{"formula": "NbPt3", "sg": "Pmmn", "case": "-0.5% biaxial strain in the (001) plane", "xc": "PET-OMAD-S (machine-learned potential)", "energy relative to the unstrained cell [meV/atom]": 1.090, "mean in-plane stress, positive in tension [GPa]": -2.319}